First-principles data

| compound | space group | case | functional | remark | result |
|---|---|---|---|---|---|
| monoclinic C3Cr2Ta2 | C2/m, No. 12 | +3% biaxial strain in the (010) plane | MS-PBEl | - | density of electronic states g(E) within roughly 0.2 eV on either side of the Fermi level 0.470 states/eV per atom |
| rhombohedral As2GeTe4 | R-3m, No. 166 | +1.2% biaxial strain in the (0001) plane | DFT-LDA | doubtful: the gap is so narrow that the bands may be crossed or inverted | calculated electronic band gap 0.14 eV |
| orthorhombic As2PdRb2 | Cmcm, No. 63 | - | rMS-RPBEl | - | formation energy -0.52 eV per atom |
| IrRhCdAl | F-43m | - | rSCAN | - | cell volume per atom 14.9 Å³ per atom |
| hexagonal Al3Li2NiY3 | P-62m, No. 189 | on the lattice of Y3NiZn2Al3 | vdW-DF-cx | - | calculated electronic band gap 0.00 eV |
| tetragonal AsB2P | P-4m2, No. 115 | at 16 GPa | PET-MAD-S 1.6 (machine-learned potential) | - | directionally averaged lattice thermal conductivity κL at room temperature 554.8 W/m-K; lattice thermal conductivity κ⊥ (normal to c) at room temperature 600.8 W/m-K; κph ∥ c at room temperature 462.7 W/m-K; isotropic average of the lattice thermal conductivity tensor at room temperature in the absence of isotopic disorder 605.1 W/m-K |
| orthorhombic ordered Ba0.75Sr0.25O2 | Imm2, No. 44 | - | DFT (PBEsol) | - | total (electronic + ionic) dielectric constant 8.1 |
| MgTi2Au3 | P4/mmm | - | r²SCAN+rVV10 | doubtful | total magnetic moment per atom 0.36 μB/atom |